Simulation summary

At the TM level, Pb$_{3}$ZnS$_{4}$ (lead zinc sulfide) [R$\bar{3}$m, rhombohedral] shows a computed band gap of 0.21 eV.

According to v2-sregTM, B2 IrTi (at 8 GPa) has a computed band gap of 0.00 eV. Experiment gives IrTi (phase not stated) at ambient pressure a band gap of 0 eV (a metal, no gap).

At the HSE06 level, chalcopyrite copper aluminum diselenide (uniaxially strained by +0.5% along [001]) shows a computed band gap of 2.30 eV. As measured, unstrained CuAlSe2 (chalcopyrite, I-42d) has a band gap of 2.67 eV.

According to LDA, CaSnCd$_{2}$O$_{4}$ (calcium tin cadmium oxide) [Pm, monoclinic] has a computed band gap of 0.22 eV.

At the HSE06 level, Hf$_{3}$P$_{4}$ (hafnium phosphide) [C2/m, monoclinic] shows a computed band gap of 0.00 eV.

According to SOGGA, Y$_{2}$In$_{4}$O$_{9}$ (yttrium indium oxide) [Cm, monoclinic] ((001)-plane biaxial strain: +1%) has a computed band gap of 1.39 eV.

According to HSE06, Ti$_{8}$W intermetallic [I4/mmm, tetragonal] (at the lattice parameters of V$_{8}$W) has a computed band gap of 0.00 eV.

At the HSE06 level, Rb$_{2}$MnI$_{4}$ (rubidium manganese iodide) [I4/mmm, tetragonal] (remark: not the ground state) shows a computed band gap of 2.81 eV.